Calculated properties

| Formula | System | Theory | Remark | ⁶⁷Zn C_Q [MHz] | Quadrupolar asymmetry parameter ηQ |
|---|---|---|---|---|---|
| a-InGaZnO4 (cooling rate 270 K/ps) | Zn atom (bonded to 4 O at 1.88 to 2.17 Å), undefected host, quenched structure no. 1 | r2SCAN meta-GGA | such values missed their lab check; a learned potential made the glass; the sign means little, as η is near 1 | 38.9 | 0.92 |